At the r2SCAN, static, by perturbation theory level, InPSe2S2 in P1 shows a maximum static SHG coefficient for parallel polarizations of 82.97 pm/V and a powder-averaged static SHG coefficient of 42.12 pm/V.